* tantalum mononitride in P6̄m2, no. 187, free-standing 1.07 nm diameter [0001] nanowire, 24-atom Ta₁₂N₁₂ repeat unit, axial transport at 300 K: DFT (r2SCAN) (remark: not checked against measurements; magnetic here, unlike the bulk, perhaps spuriously; functionals differ widely on its moments) ballistic quantum conductance at ΔE_F = -0.2 eV 5.86 G₀, ballistic quantum conductance at ΔE_F = -0.1 eV 5.42 G₀, ballistic quantum conductance at ΔE_F = +0.1 eV 5.72 G₀, ballistic quantum conductance at ΔE_F = +0.2 eV 6.82 G₀
* tantalum monoarsenide in I4₁md, no. 109, free-standing 0.8 nm diameter [110] nanowire, 14-atom Ta₇As₇ repeat unit, axial transport at 300 K: RPBE on rescaled r2SCAN geometries (remark: not checked against measurements; partly reconstructed from the ideal cut; very sensitive to the Fermi level) ballistic quantum conductance at ΔE_F = -0.2 eV 1.59 G₀, ballistic quantum conductance at ΔE_F = -0.1 eV 1.32 G₀, ballistic quantum conductance at ΔE_F = +0.1 eV 2.42 G₀, ballistic quantum conductance at ΔE_F = +0.2 eV 2.62 G₀
* iridium in Fm3̄m, no. 225, free-standing 0.97 nm diameter [110] nanowire, 14-atom repeat unit, axial transport at 300 K: PBEsol on rescaled r2SCAN geometries (remark: not checked against measurements; functionals differ widely on its moments) ballistic conductance 18.6 G₀, specific ballistic conductance G_b/A 1.99 ×10¹⁵ S/m², area-normalized ballistic conductance relative to bulk 0.972, conductivity relative to bulk at the same constant relaxation time 0.602, majority-spin fraction of the ballistic conductance 52 %
* rhodium monosilicide in Pnma, no. 62, free-standing 0.47 nm diameter [010] nanowire, 4-atom Rh₂Si₂ repeat unit, axial transport at 300 K: PBEsol + non-self-consistent spin-orbit coupling on rescaled r2SCAN geometries (remark: not checked against measurements; very sensitive to the Fermi level) ballistic conductance 1.88 G₀, specific ballistic conductance G_b/A 0.831 ×10¹⁵ S/m², area-normalized ballistic conductance relative to bulk 2.22, conductivity relative to bulk at the same constant relaxation time 2.34